Computed values

When Br at the F position (Br$_{\mathrm{F}}$) (next to 4 Rb) in PdRb$_3$F$_5$ (P4/mbm) (1-in-20 replacement) is calculated with HSE, the calculated largest energy gap near the Fermi level is 4.321 eV and the calculated energy gap between occupied and unoccupied states is 4.321 eV. When a (010)-oriented Au$_4$TiMg surface (Cmmm) (8.6 Å thick) is calculated with GGA-PBEsol, the calculated band gap E$_g$ is 0.00 eV. When a (110)-oriented CuRuNb surface (I4mm) (9.1 Å thick) is calculated with HSE, the density of states within about 0.2 eV of the Fermi energy is 0.479 states/eV per atom. When Pb substituting for Bi in Ca2BiAs (P4/mmm) (1 in 8) is calculated with r2SCAN+SOC, the density of states within about 0.4 eV of the Fermi energy is 0.451 states/eV per atom. We ran HSE on a (100)-oriented PtZr$_2$Ge$_2$ surface (P4/mbm) (6.5 Å thick) and found that its electron affinity (EA) is 3.36 eV. When Bi at the Te position (Bi$_{\mathrm{Te}}$) (site 2 of 7) in Mo$_2$Ti$_2$SeTe$_7$ (P3m1) (1-in-21 replacement) is calculated with r2SCAN+rVV10, the substitution energy E$_{sub}$ is 1.47 eV. We ran HSE on Au$_2$Ba (I4$_1$/amd) and found that its density of states within about 0.2 eV of the Fermi energy is 0.326 states/eV per atom. We ran mBEEF on a neutral missing Ta atom (v$_{\mathrm{Ta}}$) (next to 8 Ta) in ordered Ta$_{0.75}$Nb$_{0.25}$ (P4/mmm) (supercell size: 32 atoms) and found that its density of states within about 0.4 eV of the Fermi energy is 1.254 states/eV per atom. We ran r2SCAN+SOC on a (001)-oriented MoTiSi$_4$ surface (C2/m) (7.1 Å thick) and found that its electron work function is 4.39 eV. When a (101)-oriented InAg$_2$Y$_3$ surface (P4/mmm) (3.4 Å thick) is calculated with r²SCAN, the electron work function is 3.72 eV. We ran r²SCAN on an isolated sheet of NiSeS and found that its density of states within about 0.4 eV of the Fermi energy is 0.464 states/eV per atom. We ran DFT-LDA on a (010)-oriented PtZr$_2$Ge surface (P2$_1$/m) (5.9 Å thick) (remark: doubtful: it includes the strain energy of another functional's geometry) and found that its specific surface energy is 2.14 J/m2. When Pb4Sn2S2TeSe3 (Cm) is calculated with HSE, the electron band mass is 0.15 m_0. When a neutral missing Te atom (v$_{\mathrm{Te}}$) in Ti$_3$Te$_2$ (I4/mmm) (supercell size: 45 atoms, chemical potential limit: Ti-rich) is calculated with HSE06+D3(BJ) (remark: doubtful: it includes the strain energy of another functional's geometry), the formation energy E$_f$ is 2.17 eV. We ran GGA-PBEsol on a (111) slab of VK$_2$Br$_6$ (around 12 Å in thickness, indices relative to the ordered structure's axes, outermost K exchanged for Cs) and found that its net spin moment is 0.11 Bohr magnetons per atom. When a neutral missing Mg atom (v$_{\mathrm{Mg}}$) in SnPt$_6$Mg (P4/mmm) (supercell size: 32 atoms) is calculated with GGA-PBEsol, the density of states within about 0.4 eV of the Fermi energy is 0.672 states/eV per atom. When a neutral Ni vacancy (site 4 of 4) in TiNi9Sb2 (P4/mmm) (48-atom cell, from the pure elements) is calculated with HSE (remark: doubtful: it includes the strain energy of another functional's geometry), the formation energy E$_f$ is 1.34 eV. We ran GGA-PBEsol on Tl$_2$NaKCl$_8$ (I-4) and found that its average high-frequency dielectric constant is 3.349 and its isotropically averaged refractive index n(λ → ∞) is 1.830. We ran r²SCAN on Be substituting for Mg in Mg2GeO4 (Fd-3m) (1 in 8) and found that its lattice parameter a is 8.224 Å and its relative change in volume per atom is -0.887 %. When Bi$_3$S$_4$ (C2/m) is calculated with N12, the calculated band gap E$_g$ is 0.00 eV. When the (100) surface of In2AlPSb2 (I-4m2) (6.6 Å film) is calculated with GGA-PBEsol (remark: doubtful), the electron work function is 4.71 eV. We ran GGA-PBEsol on a (110)-oriented Zn$_3$PtCa surface (Cmcm) (15.4 Å thick) and found that its density of states within about 0.2 eV of the Fermi energy is 0.390 states/eV per atom. We ran r²SCAN on a neutral missing Si atom (v$_{\mathrm{Si}}$) (site 5 of 9) in NiCo$_4$WSi$_9$ (R3m) (supercell size: 45 atoms) and found that its maximum host-atom displacement is 0.118 Å. When a (110)-oriented Pt$_3$Fe$_2$V surface (P4/mmm) (7.6 Å thick) is calculated with r²SCAN (remark: doubtful), the net spin moment is 1.22 Bohr magnetons per atom. We ran r²SCAN on Ru at the Si position (Ru$_{\mathrm{Si}}$) in ilmenite-type magnesium metasilicate (1-in-14 replacement) and found that its total magnetic moment per cell is 2 Bohr magnetons. When Pd at the Ni position (Pd$_{\mathrm{Ni}}$) in NiS$_6$F$_2$ (C2/m) (1-in-4 replacement) is calculated with rVV10 (remark: not the ground state; doubtful), the substitution energy E$_{sub}$ is 0.65 eV. When a (110) film of Y3Pt2Ni (about 12 Å thick ({110} on the underlying cubic axes)) is calculated with HSE, the electron work function is 3.20 eV. When a neutral missing Ge atom (v$_{\mathrm{Ge}}$) in HfGeSiN$_4$ (I2$_1$2$_1$2$_1$) (supercell size: 28 atoms) is calculated with GGA-PBEsol (remark: doubtful: the cell, or its vacuum, may be too small for this result), the calculated largest energy gap near the Fermi level is 2.377 eV and the calculated energy gap between occupied and unoccupied states is 0.000 eV. We ran TM on a neutral native Sn interstitial (Sn$_{\mathrm{i}}$) in Sn$_4$InPd$_3$Sr$_2$ (P-4m2) (30 atoms per supercell, pure elements as reference) (remark: doubtful: it includes the strain energy of another functional's geometry) and found that its formation energy E$_f$ is 0.62 eV. We ran r²SCAN on a neutral In vacancy (site 2 of 2) in Au12AgIn3 (Amm2) (32-atom cell) and found that its average outward relaxation of the first-neighbor shell around the defect is -0.060 Å and its maximum host-atom displacement is 0.123 Å. We ran GGA-PBEsol on Cu at the Ru position (Cu$_{\mathrm{Ru}}$) in RuVTa$_6$ (I4/mmm) (1-in-4 replacement) and found that its substitution energy E$_{sub}$ is 1.88 eV. When Ti incorporated on the Nb sublattice in NbVGe₂Sb₂ (P4mm, #99) (1 of 4 replaced) is calculated with DFT-LDA, the density of states within about 0.4 eV of the Fermi energy is 0.402 states/eV per atom.